Compound  Space group  System  Theory  Remark  Result
Ga₂Te₅ (digallium pentatelluride)  I4/m  Mo_Ga center, substituted fraction x = 1/8  r2SCAN meta-GGA  -  total spin magnetic moment of the cell 0.996 Bohr magnetons; highest spin magnetic moment among all atomic sites 0.839 Bohr magnetons
CsCl-type PdIn  -  Mn_Pd center, substituted fraction x = 1/16  r2SCAN meta-GGA  doubtful  total spin magnetic moment of the cell 3.438 Bohr magnetons
Cs₂IrFCl₅  I4mm  V_Cl[0] center (site 1 of 2), 36 atoms per supercell  HSE06 hybrid DFT  -  total spin magnetic moment of the cell 3 Bohr magnetons; highest spin magnetic moment among all atomic sites 0.749 Bohr magnetons
K₄Ta₃BiO₁₂ (potassium tantalum bismuth oxide)  Im3̄m  V_Ta[0] center, 40 atoms per supercell  r2SCAN meta-GGA  doubtful: the moment doesn't fit the electron count, so bands are partly filled on this k-mesh  total spin magnetic moment of the cell 4.778 Bohr magnetons; highest spin magnetic moment among all atomic sites 0.612 Bohr magnetons
TaMoCo5Al  Amm2  neutral H interstitial, 32-atom cell  DFT (PBEsol)  -  total spin magnetic moment of the cell 0.064 Bohr magnetons; highest spin magnetic moment among all atomic sites 0.086 Bohr magnetons
TiSn2O6  P42/mnm  N substituting for O (site 2 of 2), 1 in 24  r²SCAN+D3(BJ)-ATM  -  total spin magnetic moment of the cell 1 Bohr magnetons; highest spin magnetic moment among all atomic sites 0.753 Bohr magnetons
SnGe₅N₈  I4̄  V_N[0] center (next to 3 Ge), 28 atoms per supercell  r2SCAN meta-GGA  -  total spin magnetic moment of the cell 1 Bohr magnetons; highest spin magnetic moment among all atomic sites 0.241 Bohr magnetons
LT-TiPtGe  -  Cr_Ti center, 12.5% Cr-doped  DFT (PBEsol)  -  total spin magnetic moment of the cell 2 Bohr magnetons; highest spin magnetic moment among all atomic sites 2.352 Bohr magnetons
SnGe2N4  I-42d  Bi substituting for Sn, 1 in 4  DFT-LDA  doubtful: the moment doesn't fit the electron count, so bands are partly filled on this k-mesh  total spin magnetic moment of the cell 0.777 Bohr magnetons; highest spin magnetic moment among all atomic sites 0.095 Bohr magnetons
CaB₂SnO₆  R3̄  V_B[0] center, 40 atoms per supercell  DFT (PBEsol)  -  total spin magnetic moment of the cell 3 Bohr magnetons; highest spin magnetic moment among all atomic sites 0.841 Bohr magnetons
Sr₃YRhO₆ (strontium yttrium rhodium oxide)  R3̄c  Mn_Rh center, substituted fraction x = 1/4  LDA+U  -  total spin magnetic moment of the cell 4 Bohr magnetons; highest spin magnetic moment among all atomic sites 3.755 Bohr magnetons
tetragonal rutile tin(IV) oxide  -  Na_Sn center, 6.25% Na-doped  r2SCAN meta-GGA  doubtful  total spin magnetic moment of the cell 3 Bohr magnetons; highest spin magnetic moment among all atomic sites 0.489 Bohr magnetons